DFT results

Compound	Symmetry	Case	Method	Remark	Result	measured
intermetallic Ti$_2$MoNbRu$_4$	No. 47	-	PBE	-	DOS within ~0.2 eV of E$_F$ 0.883 states/eV per atom; G$_H$ 90.64 GPa; Young's modulus (Voigt–Reuss–Hill average) 240.9 GPa	-
ordered Rb$_{0.6}$Na$_{0.4}$Br	No. 139	-	r²SCAN+D3(BJ)	-	volume per atom 35.3 A^3/atom	-
Re$_2$VS$_4$Se$_2$	-	nanosheet	RPBE	-	ΔH$_f$ -0.52 eV/atom	-
AlB$_3$N$_4$	No. 38	-	r²SCAN+rVV10	-	calculated bandgap 2.97 eV	-
rock-salt RbBr	No. 225	[001] axis strained uniaxially by -2%	PBE+D3(BJ)	-	calculated bandgap 4.38 eV	unstrained RbBr (rocksalt, Fm-3m): band gap 7.4 eV
titanium chromium carbide (TiCrC$_2$)	No. 166	-3.6% strain along the [0001] axis, no transverse cell relaxation	PET-OMat-S (machine-learned potential)	-	lowest zone-centre optic mode frequency (negative when imaginary) 174.6 cm-1	-
CdHgSeTe	No. 156	-	PBE	doubtful	G$_H$ 12.16 GPa; Young's modulus (Voigt–Reuss–Hill average) 32.99 GPa; elastic stiffness constant C$_{11}$ 55.45 GPa; elastic stiffness constant C$_{12}$ 34.54 GPa; elastic stiffness constant C$_{13}$ 25.17 GPa; elastic stiffness constant C$_{33}$ 65.00 GPa	-
lead titanium nitride (PbTiN$_2$)	No. 129	-3.6% (100) biaxial strain, out-of-plane dimension fixed	PBEsol	-	strain-induced change in total energy 37.04 meV atom⁻¹; average in-plane stress (tensile positive) -12.74 GPa	-